Au₃Sr₄Sb (space group I4/mmm, no. 139), (001) biaxial strain, ε = +2% by DFT-PBEsol → mean atomic volume 28.6 Å³/atom
PdCo₂CrN (space group P4/mmm, no. 123) by M06-SX → magnetization M 1.36 Bohr magnetons per atom
CoAu₂MgC (space group P4/mmm, no. 123) by DFT-HSE06 → magnetization M 0.37 Bohr magnetons per atom
ScO₂ (space group P4₂/mnm, no. 136) by DFT-PBEsol → average DOS within approximately ±0.2 eV of the Fermi level 1.336 states/eV per atom, total-energy difference E − E_C2/m 446.0 meV atom⁻¹
GaAlFe₂K₂H₁₂ (space group C2, no. 5), (001) biaxial strain, ε = +1.5% by DFT-PBEsol → ΔE vs. the undeformed cell 0.857 meV atom⁻¹, direction-averaged in-plane stress σip (positive for tension) 1.128 GPa
Al₆O (space group R-3m, no. 166), constrained to the Ga₆O lattice by DFT-r2SCAN → lowest zone-center optical phonon frequency (negative if imaginary) 82.69 1/cm
V₅C₃P₂ (space group R-3m, no. 166), constrained to the Ti₅C₃P₂ lattice by PBEsol+DMFT → largest local d moment surviving at long times in the paramagnet 0.275 μ_B, maximum instantaneous local moment of a d shell 1.806 μ_B, quasiparticle mass enhancement 1.275
ScKS₂ (space group P6₃/mmc, no. 194) by MACE-MPA-0 (machine-learned potential) (remark: without LO-TO splitting) → top zone-centre optical mode 371 1/cm
ZnPt₂Fe (space group P4/mmm, no. 123) by N12 → formation energy from the elements -0.38 eV/atom
CaO2 (space group I4/mmm), at 12 GPa by SevenNet-0 (machine-learned potential) → mean atomic volume 11.0 Å³/atom
NbP₆O₁₂ (space group R-3, no. 148), (0001) biaxial strain, ε = +1.2% by r2SCAN+D3(BJ) → mean atomic volume 14.7 Å³/atom
C₅N₄ (space group R3c, no. 161) by PET-MAD-S 1.6+D3(BJ) (machine-learned potential) → mean atomic volume 15.9 Å³/atom
Co₂CuFeLa₄Ge₈ (space group Cm, no. 8), at 7.5 GPa by DFT (LDA) → theoretical bandgap 0.00 eV
VMg₂O₃ (space group Immm, no. 71), -1% [010] uniaxial strain by DFT-PBEsol (remark: doubtful) → hole effective mass mh* harmonically averaged over directions 1.962 m₀
A15 V3Sn (space group Pm-3n) by DFT-r2SCAN → average DOS within approximately ±0.2 eV of the Fermi level 1.433 states/eV per atom
Sr₃BaO₃ (space group Imm2, no. 44), (001) biaxial strain, ε = -1% by BEEF-vdW → hole effective mass mh* harmonically averaged over directions 0.568 m₀